Computed values

At the ωB97M-V/C-PCM//B3LYP-D4 level, Si-Si oxidation in Si(SiH$_3$)$_3$-SiH$_3$ (Si cluster model) by aqueous H$_2$O$_2$ + NH$_3$ (3 more explicit waters, c(etchant) = 1 mol/L, etchant preassembled, oxidation in multiple steps) (remark: this method missed its lab check) shows an activation free energy at 25 °C (largest rise from the reactants or any earlier minimum) of 81.6 kJ mol⁻¹ and a log10(k$_{Eyring}$/s⁻¹) per bond at 25 °C with 1 mol/L pre-associated etchant of -1.5.
At the LC-ωPBE-D3(BJ)/SMD//B3LYP-D4 level, NH$_3$-mediated Si–Ge bond hydrolysis in SiH$_2$(OH)–GeH$_3$ (SiGe cluster model) in water (3 extra explicit H2O, [etchant] = 1 M, direct, adduct-free alternative to the lowest pathway found) (remark: this method missed its lab check; ωB97M-V's barriers for Ge and SiGe are far above those from measured etch rates) shows an activation free energy at 25 °C (largest rise from the reactants or any earlier minimum) of 52.7 kJ mol⁻¹.
At the PBE0-D3(BJ)/SMD//B3LYP-D4 level, Si–N bond cleavage in SiF$_3$-NHBH$_2$ (a cluster model of SiBN) by OH⁻ in aqueous solution (1 M etchant, 3 more waters treated explicitly, associative channel) (remark: this method missed its lab check; ωB97M-V's Si-N barriers are far below those from measured etch rates) shows an activation free energy at 25 °C (largest rise from the reactants or any earlier minimum) of 88.9 kJ mol⁻¹ and a log10 of the Eyring rate constant per bond (s⁻¹) at 25 °C and 1 M etchant of -2.8.
According to PBE0-D3(BJ)/SMD//B3LYP-D4, the aqueous cleavage of the Si-O bond of Si(OSiH3)2(O⁻)-OSiH3 (a cluster model of SiO2 in an alkali) by water (helped by H3PO4) (1 M etchant, 3 more waters treated explicitly, associative channel) (remark: this method missed its lab check) has an activation free energy at 25 °C (largest rise from the reactants or any earlier minimum) of 56.3 kJ mol⁻¹ and a log10 of the Eyring rate constant per bond (s⁻¹) at 25 °C and 1 M etchant of 2.9.
According to PBE0-D3(BJ)/SMD//B3LYP-D4, the aqueous-phase hydrolysis of the Si-O linkage by H$_3$O⁺ in the Si(OSiH$_3$)$_2$(CH$_3$)-OSiH$_3$ cluster representing a low-κ organosilicate dielectric (with 3 extra explicit water molecules and 1 M etchant, via an associative route other than the lowest route identified) (remark: this method missed its lab check; probably too high, as the hydronium must stay beside the bond) has an activation free energy at 25 °C (largest rise from the reactants or any earlier minimum) of 100.3 kJ mol⁻¹.
According to ωB97M-V/C-PCM//B3LYP-D4, the aqueous-phase oxidation of Si(GeH$_3$)(OH)$_2$-GeH$_3$ (a cluster representing SiGe) at the Si-Ge bond by the HO$_2$⁻ ion (1 further explicit water, etchant at 1 mol/L, multistep oxidation) (remark: this method missed its lab check; with so few waters the barrier may be far off; ωB97M-V's barriers for Ge and SiGe are far above those from measured etch rates) has an activation free energy at 25 °C (largest rise from the reactants or any earlier minimum) of 20.9 kJ mol⁻¹ and a log10 of the Eyring rate constant per bond (s⁻¹) at 25 °C and 1 M etchant of 9.1.
At the ωB97M-V/C-PCM//B3LYP-D4 level, the aqueous oxidation of the Si-Si bond of SiF3-SiH2BH3⁻ (a cluster model of boron-doped silicon) by H2O2 (3 further explicit waters, etchant at 1 mol/L, multistep oxidation) (remark: this method missed its lab check) shows an activation free energy at 25 °C (largest rise from the reactants or any earlier minimum) of 99.7 kJ mol⁻¹ and a log10 of the Eyring rate constant per bond (s⁻¹) at 25 °C and 1 M etchant of -4.7.
At the LC-ωPBE-D3(BJ)/SMD//B3LYP-D4 level, the aqueous cleavage of the Si-O bond of Si(OH)2F-OSiH3 (a cluster model of SiO2) by water (6 further explicit waters, in pure water, associative path) (remark: this method missed its lab check) shows an activation free energy at 25 °C (largest rise from the reactants or any earlier minimum) of 48.3 kJ mol⁻¹ and a common logarithm of the transition-state theory (TST) rate per bond per second in pure water at 25 °C of 4.3.
According to PBE0-D3(BJ)/SMD//B3LYP-D4, the reaction Sn(CH$_3$)(OH)$_2$-OSn(OH)$_2$CH$_3$ + H$_3$PO$_4$ (aqueous Sn–O cleavage, tin-oxo resist cluster model) (3 additional explicit water molecules, 1 M etchant, alternative to the lowest pathway found, incoming group binds to the metal first) (remark: this method missed its lab check; rough, as a constrained structure stands in for a saddle; the metal has fewer neighbors than in many solids, so may react far more easily than its film; the metal may hold too few waters; ωB97M-V's barriers on metals are below measured ones; forms with a further bridge, which can be much lower, were left out) has an activation free energy at 25 °C (largest rise from the reactants or any earlier minimum) of 24.3 kJ mol⁻¹.
At the PBE0-D3(BJ)/SMD//B3LYP-D4 level, the aqueous cleavage of the W-O bond of WO2(OH)-OWO2OH (a cluster model of WO3) by H3PO4 (6 further explicit waters, etchant at 1 mol/L, a path on which the metal first binds the new group) (remark: this method missed its lab check; the vibrations don't confirm a saddle; the metal has fewer neighbors than in many solids, so may react far more easily than its film; the metal may hold too few waters; ωB97M-V's barriers on metals are below measured ones; forms with a further bridge, which can be much lower, were left out) shows an activation free energy at 25 °C (largest rise from the reactants or any earlier minimum) of 37.3 kJ mol⁻¹ and a log10 of the Eyring rate constant per bond (s⁻¹) at 25 °C and 1 M etchant of 6.3.
At the ωB97M-V/SMD//B3LYP-D4 level, the aqueous cleavage of the Si-B bond of SiH2(OH)-BH3⁻ (a cluster model of boron-doped silicon) by OH⁻ with N(CH3)4⁺ (reactants plus 3 explicit H2O, preformed etchant complex conc. 1 M, direct non-adduct route) (remark: this method missed its lab check) shows an activation free energy at 25 °C (largest rise from the reactants or any earlier minimum) of 142.0 kJ mol⁻¹ and a log10(k$_{Eyring}$/s⁻¹) per bond at 25 °C with 1 mol/L pre-associated etchant of -12.1.
At the ωB97M-V/C-PCM//B3LYP-D4 level, the aqueous cleavage of the Si-N bond of SiF3-NHSiH3 (a cluster model of silicon nitride) by OH⁻ (4 further explicit waters, etchant at 1 mol/L, associative path) (remark: this method missed its lab check; ωB97M-V's Si-N barriers are far below those from measured etch rates) shows an activation free energy at 25 °C (largest rise from the reactants or any earlier minimum) of 58.3 kJ mol⁻¹ and a log10 of the Eyring rate constant per bond (s⁻¹) at 25 °C and 1 M etchant of 2.6.
According to LC-ωPBE-D3(BJ)/SMD//B3LYP-D4, Si-Si bond cleavage in SiF$_3$-Si(OH)$_3$ (a cluster model of silicon) by OH⁻ in aqueous solution (with 3 extra explicit water molecules and 1 M etchant, via an associative route other than the lowest route identified) (remark: this method missed its lab check; the vibrations don't confirm a saddle) has an activation free energy at 25 °C (largest rise from the reactants or any earlier minimum) of 118.9 kJ mol⁻¹.
According to ωB97M-V/C-PCM//B3LYP-D4, Si–O bond cleavage in Si(OH)$_3$-OSi(NH$_2$)$_3$ (silicon oxynitride cluster model) by H2O in aqueous solution (associative reaction in pure water with 3 more waters included explicitly, alternative to the lowest route found) (remark: this method missed its lab check) has an activation free energy at 25 °C (largest rise from the reactants or any earlier minimum) of 90.2 kJ mol⁻¹.
At the ωB97M-V/SMD//B3LYP-D4 level, Ge-Si bond oxidation in an aqueous medium with H$_2$O$_2$ as the oxidizing agent (SiGe represented by a GeH$_2$(SiH$_3$)-SiH$_3$ cluster) (6 additional explicit water molecules, 1 M etchant, single-step oxidation, alternative to the lowest pathway found) (remark: this method missed its lab check; ωB97M-V's barriers for Ge and SiGe are far above those from measured etch rates) shows an activation free energy at 25 °C (largest rise from the reactants or any earlier minimum) of 128.4 kJ mol⁻¹.
At the PBE0-D3(BJ)/SMD//B3LYP-D4 level, the acid hydrolysis of the Si–Si bond in the silicon cluster model SiH$_2$F-SiH$_3$ by H$_3$O⁺ in aqueous solution (3 extra explicit H2O, [etchant] = 1 M, direct, adduct-free alternative to the lowest pathway found) (remark: this method missed its lab check; probably too high, as the hydronium must stay beside the bond) shows an activation free energy at 25 °C (largest rise from the reactants or any earlier minimum) of 152.5 kJ mol⁻¹.
At the r²SCAN-D4/SMD//B3LYP-D4 level, the aqueous cleavage of the Si-C bond of SiF3-C≡CH (a cluster model of a low-k film, as made or after a plasma) by acid hydrolysis with H3O⁺ (1 M etchant, 3 more waters treated explicitly, associative channel) (remark: this method missed its lab check; probably too high, as the hydronium must stay beside the bond) shows an activation free energy at 25 °C (largest rise from the reactants or any earlier minimum) of 104.6 kJ mol⁻¹ and a log10 of the Eyring rate constant per bond (s⁻¹) at 25 °C and 1 M etchant of -5.5.
At the r²SCAN-D4/SMD//B3LYP-D4 level, Si-Si bond cleavage in SiH$_2$(SiH$_3$)-SiH$_3$ (a cluster model of silicon) by F⁻ in aqueous solution (1 M etchant, 6 more waters treated explicitly, associative channel) (remark: this method missed its lab check) shows an activation free energy at 25 °C (largest rise from the reactants or any earlier minimum) of 110.8 kJ mol⁻¹ and a log10 of the Eyring rate constant per bond (s⁻¹) at 25 °C and 1 M etchant of -6.6.
At the LC-ωPBE-D3(BJ)/SMD//B3LYP-D4 level, the cleavage of the Si–Si bond in the Si cluster model Si(SiH$_3$)(OH)$_2$-SiH$_3$ by HF in water (1 M etchant, 2 more waters treated explicitly, associative channel) (remark: this method missed its lab check) shows an activation free energy at 25 °C (largest rise from the reactants or any earlier minimum) of 99.7 kJ mol⁻¹ and a log10 of the Eyring rate constant per bond (s⁻¹) at 25 °C and 1 M etchant of -4.7.
According to LC-ωPBE-D3(BJ)/SMD//B3LYP-D4, the oxidation of the Si-Si bond in the silicon cluster model SiH$_2$(SiH$_3$)-SiH$_3$ by H$_2$O$_2$ in aqueous solution (2 extra explicit H2O, [etchant] = 1 M, multistep oxidation pathway) (remark: this method missed its lab check) has an activation free energy at 25 °C (largest rise from the reactants or any earlier minimum) of 130.7 kJ mol⁻¹ and a log10 of the Eyring rate constant per bond (s⁻¹) at 25 °C and 1 M etchant of -10.1.
According to r²SCAN-D4/SMD//B3LYP-D4, the aqueous cleavage of the Si-O bond of Si(CH3)(OH)2-OH (a cluster model of a low-k organosilicate) by OH⁻ (1 M etchant, 3 more waters treated explicitly, associative channel) (remark: this method missed its lab check) has an activation free energy at 25 °C (largest rise from the reactants or any earlier minimum) of 50.9 kJ mol⁻¹ and a log10 of the Eyring rate constant per bond (s⁻¹) at 25 °C and 1 M etchant of 3.9.
At the PBE0-D3(BJ)/SMD//B3LYP-D4 level, F⁻ attack on the germanium model cluster GeH$_2$(GeH$_3$)-GeH$_3$ with Ge–Ge bond rupture in aqueous solution (2 extra explicit H2O, [etchant] = 1 M, direct, adduct-free alternative to the lowest pathway found) (remark: this method missed its lab check; rough, as a constrained structure stands in for a saddle; ωB97M-V's barriers for Ge and SiGe are far above those from measured etch rates) shows an activation free energy at 25 °C (largest rise from the reactants or any earlier minimum) of 147.8 kJ mol⁻¹.
At the r²SCAN-D4/SMD//B3LYP-D4 level, Si-O scission of Si(CF$_3$)(OH)$_2$-OSiH$_3$ by H2O in pure water, modelling a low-k film or a silane-derived monolayer (+3 explicit H2O, pure H2O, associative) (remark: this method missed its lab check) shows an activation free energy at 25 °C (largest rise from the reactants or any earlier minimum) of 41.6 kJ mol⁻¹ and a common logarithm of the transition-state theory (TST) rate per bond per second in pure water at 25 °C of 5.5.
According to DLPNO-CCSD(T)/CBS//B3LYP-D4 plus ωB97M-V/SMD solvation, the aqueous cleavage of the Si-Si bond of SiH2(SiH3)-SiH3 (a cluster model of silicon) by water (1 further explicit water, in pure water, direct path with no adduct) (remark: this method missed its lab check) has an activation free energy at 25 °C (largest rise from the reactants or any earlier minimum) of 172.7 kJ mol⁻¹ and a common logarithm of the transition-state theory (TST) rate per bond per second in pure water at 25 °C of -17.5.